Within r2SCAN+rVV10//rev-vdW-DF2, the reaction H2O2* → 2 OH* on Rh(111) precovered with 1.3 hfac per nm² (1.57 nm² cell, hfac: hexafluoroacetylacetonate) (remark: the same calculation in rev-vdW-DF2 missed its lab check on clean surfaces' barriers; an adsorbed state may be short-lived; the saddle is mainly another motion than the bond's breaking; the slab's lower magnetic state isn't used) is found to have an E$_{a}$ from the adsorbed reactant of 0.00 eV. Within r2SCAN+rVV10//rev-vdW-DF2, the elementary step Ti(CH$_{3}$)Cl$_{2}$* → TiCl$_{2}$* + CH$_{3}$* over Si/Ti-terminated C54-TiSi$_{2}$(131) with lattice axes ordered a < b < c (remark: the same calculation in rev-vdW-DF2 missed its lab check) is found to have an E$_{a}$ from the adsorbed reactant of 0.33 eV. Within RPBE//rev-vdW-DF2, the step Ir(acac)3* → Ir(CH$_{3}$C(O)CC(CH$_{3}$)O)(acac)2* + H* on the (111) face of iridium precovered by 3.7 CO adsorbates per nm² (1.61 nm² cell, acac: acetylacetonate) (remark: the reactant is unbound in this method, so this means little) is found to have an E$_{a}$ from the adsorbed reactant of 0.64 eV. Within RPBE//rev-vdW-DF2, the reaction CH2* → CH* + H* on Si-terminated MnP-type RhSi(011) (axes b < a < c) precovered with 12.6 Si per nm² (1.58 nm² cell) (remark: the search may have missed a lower arrangement of the layer) is found to have an E$_{a}$ from the adsorbed reactant of 1.60 eV, a reverse barrier height, E$_{b}$,rev, from products at infinite separation on the surface of 1.92 eV and a transition-state destabilization relative to the clean surface, both energies referenced to the gas (positive = less stable) of -0.58 eV. the dissociation of adsorbed Rh(CH$_{2}$CHCH$_{2}$)(CO)$_{2}$ into adsorbed Rh(CO)$_{2}$ and CH$_{2}$CHCH$_{2}$ on mixed Al/Rh-terminated RhAl(110) precovered with 15.8 aluminum atoms per nm² (1.01 nm² cell) was studied in RPBE//rev-vdW-DF2 (remark: the surface itself rearranges; DFT didn't follow the whole path; the saddle is mainly another motion than the bond's breaking), where its E$_{a}$ from the adsorbed reactant equals 0.11 eV and its apparent activation energy relative to the gas-phase reactant equals -0.36 eV. Within RPBE//rev-vdW-DF2, c-[C(CH3)(NCH3)N(CH3)SiH]* → SiHC(CH3)(NCH3)2* on Ni(111) (remark: only an estimate, as no saddle converged; further bonds break past the saddle) is found to have an E$_{a}$ from the adsorbed reactant of 1.75 eV. the reaction HCOOH* → HCO* + OH* on Ru(10-15) precovered with 1.2 dmbd per nm² (1.69 nm² cell, dmbd: 2,3-dimethylbutadiene) was studied in r2SCAN+rVV10//rev-vdW-DF2 (remark: the same calculation in rev-vdW-DF2 missed its lab check on clean surfaces' barriers; an adsorbed state may be short-lived), where its E$_{a}$ from the adsorbed reactant equals 0.46 eV. Within r2SCAN+rVV10//rev-vdW-DF2, the dissociation of adsorbed Al(CH$_{3}$)$_{2}$Cl into adsorbed Al(CH$_{3}$)Cl and CH$_{3}$ on mixed Al/Ir-terminated IrAl(110) precovered with 3.9 aluminum atoms per nm² (1.02 nm² cell) (remark: the same calculation in rev-vdW-DF2 missed its lab check on clean surfaces' barriers; it may split as it lands; the saddle is mainly another motion than the bond's breaking; further bonds break past the saddle) is found to have an E$_{a}$ from the adsorbed reactant of 0.53 eV. the fragmentation of adsorbed SiH$_{3}$Cl into adsorbed SiH$_{3}$ and one chlorine adatom on the Si-terminated (112) face of tetragonal WSi$_{2}$ with silicon predeposited at an areal density of 14.5 atoms/nm² (1.24 nm² cell) was studied in r2SCAN+rVV10//rev-vdW-DF2 (remark: the same calculation in rev-vdW-DF2 missed its lab check on clean surfaces' barriers; the surface itself rearranges; the layer rearranges into a lower form than its reference; an adsorbed state may be short-lived; the search may have missed a lower arrangement of the layer), where its E$_{a}$ from the adsorbed reactant equals 0.58 eV. Within rev-vdW-DF2, adsorbed AlClI → adsorbed AlI + adsorbed Cl on θ-CuAl$_{2}$(101) with Al/Cu termination (remark: this method missed its lab check; the surface itself rearranges) is found to have an E$_{a}$ from the adsorbed reactant of 0.35 eV. Within RPBE//rev-vdW-DF2, Co(CH$_{2}$CHCH$_{2}$)(CO)$_{3}$(a) → Co(CH$_{2}$CHCH)(CO)$_{3}$(a) + H(a) on Si-terminated CoSi$_{2}$(111) predosed to a coverage of 6.1 Co atoms/nm² (1.49 nm² cell) (remark: a bond is so stretched that an adsorbate may be little more than its pieces; further bonds break past the saddle) is found to have an E$_{a}$ from the adsorbed reactant of 1.45 eV. SiH$_{3}$Cl(a) → SiH$_{2}$Cl(a) + H(a) on Si-terminated Mo$_{3}$Si(110) predosed to a coverage of 7.4 Br atoms/nm² (1.35 nm² cell) was studied in optB88-vdW//rev-vdW-DF2 (remark: the same calculation in rev-vdW-DF2 missed its lab check on clean surfaces' barriers; the layer rearranges into a higher form than its reference, and a lower one may exist), where its E$_{a}$ from the adsorbed reactant equals 1.07 eV, its reverse barrier height, E$_{b}$,rev, from products at infinite separation on the surface equals 0.40 eV and its apparent activation energy relative to the gas-phase reactant equals 0.73 eV. Within rev-vdW-DF2, the reaction Al(dmap)Cl* → Al(dmap)* + Cl* on Al-terminated NiAl(100) (dmap: 1-dimethylamino-2-propoxide) (remark: this method missed its lab check) is found to have an E$_{a}$ from the adsorbed reactant of 0.12 eV. the Al(CH$_{3}$)$_{3}$* → Al(CH$_{3}$)$_{2}$* + CH$_{3}$* step on Al-terminated Al$_{3}$Ta(110) already holding 3.6 N(CH$_{3}$)$_{2}$* per nm² (1.4 nm² cell) was studied in rev-vdW-DF2 (remark: this method missed its lab check on clean surfaces' barriers; it may split as it lands; the saddle has no imaginary mode on a rigid slab; the layer rearranges into a higher form than its reference, and a lower one may exist; the barrier may be too low, as DFT didn't follow the whole path; the saddle is mainly another motion than the bond's breaking), where its E$_{a}$ from the adsorbed reactant equals 0.84 eV. Within optB88-vdW//rev-vdW-DF2, Hf(NH)Br$_{3}$* → Hf(NH)Br$_{2}$* + Br* on Hf/N-terminated HfN(100) (remark: the same calculation in rev-vdW-DF2 missed its lab check) is found to have an E$_{a}$ from the adsorbed reactant of 0.69 eV. H elimination from adsorbed cyclo[C(CHC)CHCHCHCH] to adsorbed cyclo[C(CHC)CCHCHCH] plus adsorbed H on the Al-terminated Ni$_{2}$Al$_{3}$(10$\bar{1}$1) surface was studied in r2SCAN+rVV10//rev-vdW-DF2 (remark: the same calculation in rev-vdW-DF2 missed its lab check), where its E$_{a}$ from the adsorbed reactant equals 1.52 eV. Within r2SCAN+rVV10//rev-vdW-DF2, adsorbed AlHI → adsorbed AlI + adsorbed H on η2-CuAl(001) with Al/Cu termination, lattice axes labelled so that b < c < a (remark: the same calculation in rev-vdW-DF2 missed its lab check) is found to have an E$_{a}$ from the adsorbed reactant of 0.79 eV. CH$_{3}$COH(a) → CH$_{3}$CO(a) + H(a) on the Pt(111) facet was studied in r2SCAN+rVV10//rev-vdW-DF2 (remark: the same calculation in rev-vdW-DF2 missed its lab check), where its E$_{a}$ from the adsorbed reactant equals 0.25 eV. Within rev-vdW-DF2, (CH$_{3}$)$_{3}$CNH$_{2}$* → CH$_{3}$C(CH$_{2}$)(CH$_{3}$)NH$_{2}$* + H* on Mo(110) precovered with 1.7 C$_{6}$H$_{6}$/nm² (1.75 nm² cell) (remark: this method missed its lab check on clean surfaces' barriers) is found to have an E$_{a}$ from the adsorbed reactant of 0.59 eV. Within optB88-vdW//rev-vdW-DF2, the surface reaction Al(CH$_{3}$)$_{2}$Cl* → Al(CH$_{3}$)$_{2}$* + Cl* on aluminum-terminated D023-ZrAl$_{3}$(110) (remark: the same calculation in rev-vdW-DF2 missed its lab check) is found to have an E$_{a}$ from the adsorbed reactant of 0.12 eV and an apparent activation energy relative to the gas-phase reactant of -1.30 eV. Within RPBE//rev-vdW-DF2, the reaction MoF5* → MoF4* + F* on Si-terminated tetragonal MoSi2(112) precovered with 6.5 Cl per nm² (1.24 nm² cell) (remark: the surface itself rearranges; the layer rearranges into a higher form than its reference, and a lower one may exist; may include a further rebuilding of the surface) is found to have an E$_{a}$ from the adsorbed reactant of 1.35 eV and an apparent activation energy relative to the gas-phase reactant of 1.29 eV. Within rev-vdW-DF2, the reaction Si2H6* → 2 SiH3* on Ni/Si-terminated NiSi(111) precovered with 1.9 dmap per nm² (1.54 nm² cell, dmap: 1-dimethylamino-2-propoxide) (remark: this method missed its lab check on clean surfaces' barriers; an adsorbed state may be short-lived; the layer has a lower arrangement that the search missed) is found to have an E$_{a}$ from the adsorbed reactant of 0.49 eV. the reaction Co(acac)2* → Co(CH3C(O)CHC(CH2)O)(acac)* + H* on Co/Si-terminated CoSi(100) precovered with 5.1 CH3 per nm² (1.56 nm² cell, acac: acetylacetonate) was studied in optB88-vdW//rev-vdW-DF2 (remark: the same calculation in rev-vdW-DF2 missed its lab check on clean surfaces' barriers), where its E$_{a}$ from the adsorbed reactant equals 0.88 eV. the reaction Al(CH3)2Cl* → Al(CH3)Cl* + CH3* on Al-terminated RuAl(100) precovered with 2.5 Me-amd per nm² (1.61 nm² cell, Me-amd: N,N'-dimethylacetamidinate) was studied in optB88-vdW//rev-vdW-DF2 (remark: the same calculation in rev-vdW-DF2 missed its lab check on clean surfaces' barriers; the layer rearranges into a higher form than its reference, and a lower one may exist), where its E$_{a}$ from the adsorbed reactant equals 0.83 eV. Within rev-vdW-DF2, the reaction Ti(N(CH3)2)2(HCl)N* → Ti(N(CH3)2)2N* + HCl* on N/Ti-terminated TiN(100) (remark: this method missed its lab check; only an estimate, as no saddle converged; a reactant or product has no intact minimum) is found to have an E$_{a}$ from the adsorbed reactant of 0.54 eV. Within optB88-vdW//rev-vdW-DF2, the reaction Pt(CH$_{3}$)$_{2}$(CO)$_{2}$* → Pt(CH$_{2}$)(CH$_{3}$)(CO)$_{2}$* + H* on Si-terminated PtSi(011) (axes b < a < c) precovered with 5.7 I per nm² (1.58 nm² cell) (remark: the same calculation in rev-vdW-DF2 missed its lab check on clean surfaces' barriers; the surface itself rearranges) is found to have an E$_{a}$ from the adsorbed reactant of 2.63 eV and an apparent activation energy relative to the gas-phase reactant of 2.03 eV. Within RPBE//rev-vdW-DF2, the reaction TiCpCl3* → TiCpCl2* + Cl* on Al-terminated γ-TiAl(110) precovered with 7.3 CH3 per nm² (1.37 nm² cell) (remark: the surface itself rearranges; may include the slab's own magnetism; the layer rearranges into a lower form than its reference; counts from the reactant's rearranged layer; the reactant is unbound in this method, so this means little) is found to have an E$_{a}$ from the adsorbed reactant of 1.65 eV. HCO* → CO* + H* on Si/Ti-terminated Ti$_{5}$Si$_{3}$(0001) was studied in optB88-vdW//rev-vdW-DF2 (remark: the same calculation in rev-vdW-DF2 missed its lab check; the program warned about an electronic state), where its E$_{a}$ from the adsorbed reactant equals 1.12 eV.